Computed values

Formula & Case & Method & Remark & Result \\
\hline
dissociation of adsorbed SiBrI into SiBr* and I* on Si-terminated TaSi₂(101̄2) & - & r2SCAN+rVV10//rev-vdW-DF2 & the same calculation in rev-vdW-DF2 missed its lab check & activation energy from the adsorbed reactant 0.03 eV \\
surface reaction CHNH₂_ads → CHNH_ads + H_ads on CoAl(110), Al/Co termination & - & rev-vdW-DF2 & this method missed its lab check & activation energy from the adsorbed reactant 0.81 eV \\
the reaction H2O* → OH* + H* on Si-terminated tetragonal WSi2(112) & - & r2SCAN+rVV10//rev-vdW-DF2 & the same calculation in rev-vdW-DF2 missed its lab check & activation energy from the adsorbed reactant 0.43 eV; ETS − E(gas-phase reactant) -0.16 eV \\
cleavage of a bond to H in BHOCH(CH₂N(CH₃)₂)(CH₃)* forming BOCH(CH₂N(CH₃)₂)(CH₃)* and H* on copper (111) & - & optB88-vdW//rev-vdW-DF2 & the same calculation in rev-vdW-DF2 missed its lab check & activation energy from the adsorbed reactant 0.45 eV \\
CHCHCHC* → CCHCHC* + H* on the Al-terminated θ-CuAl₂(001) surface & - & RPBE//rev-vdW-DF2 & - & activation energy from the adsorbed reactant 1.36 eV \\
reaction Sc(MeCp)2* → Sc(MeCp)* + (MeCp)* on Al/Sc-terminated Al3Sc(111) & - & RPBE//rev-vdW-DF2 & DFT didn't follow the whole path & activation energy from the adsorbed reactant 0.35 eV \\
the reaction Ir(CH2CHCH2)* → Ir(CH2CCH2)* + H* on Ir(211) & - & optB88-vdW//rev-vdW-DF2 & the same calculation in rev-vdW-DF2 missed its lab check & activation energy from the adsorbed reactant 0.79 eV \\
CH₃CH₂OH(a) → CH₃CHOH(a) + H(a) on the Rh(111) surface with a preadsorbed chlorine density of 6.0 atoms/nm² & 1.01 nm² cell & optB88-vdW//rev-vdW-DF2 & the same calculation in rev-vdW-DF2 missed its lab check on clean surfaces' barriers & activation energy from the adsorbed reactant 0.89 eV; reverse Ea relative to isolated adsorbed products 0.55 eV; transition-state energy relative to that on the clean surface, both referenced to the gas phase -0.02 eV \\
dissociation of adsorbed CH₃CH₂CH₂CH into CH₃CH₂CH₂C* and H* on Si-terminated NbSi₂(101̄2) & - & rev-vdW-DF2 & this method missed its lab check & activation energy from the adsorbed reactant 0.49 eV \\
SiH₂Cl₂(ads) → SiHCl₂(ads) + H(ads) on C54-TiSi₂(131) (Si/Ti termination, a < b < c) & - & r2SCAN+rVV10//rev-vdW-DF2 & the same calculation in rev-vdW-DF2 missed its lab check; it probably has a faster way to split & activation energy from the adsorbed reactant 0.00 eV; ETS − E(gas-phase reactant) -1.67 eV \\
the reaction CH3N(CH2)CH2CH2N(CH3)CH3* → CH3N(CH)CH2CH2N(CH3)CH3* + H* on Al/Ni-terminated NiAl(110) & - & optB88-vdW//rev-vdW-DF2 & the same calculation in rev-vdW-DF2 missed its lab check & activation energy from the adsorbed reactant 0.74 eV \\
CH₃CH(CH₃)CH₂C(CH₃)CH₃* → CH₃CH(CH₃)CHC(CH₃)CH₃* + H* on Ru(101̄5) & - & rev-vdW-DF2 & this method missed its lab check & activation energy from the adsorbed reactant 0.09 eV \\
the reaction SiH2F* → SiH2* + F* on W(110) & - & RPBE//rev-vdW-DF2 & - & activation energy from the adsorbed reactant 0.77 eV \\
dissociation of adsorbed SiH₂I into adsorbed SiH₂ and I on Ni/Si-terminated NiSi(010) (b < a < c setting) & - & optB88-vdW//rev-vdW-DF2 & the same calculation in rev-vdW-DF2 missed its lab check & activation energy from the adsorbed reactant 0.29 eV \\
CHNH₂* → CNH₂* + H* on Mo(321) & - & RPBE//rev-vdW-DF2 & - & activation energy from the adsorbed reactant 0.62 eV \\
HCN* ⟶ CH* + N* at the Al-terminated (110) facet of γ-phase TiAl & - & RPBE//rev-vdW-DF2 & - & activation energy from the adsorbed reactant 0.61 eV; ETS − E(gas-phase reactant) -1.04 eV \\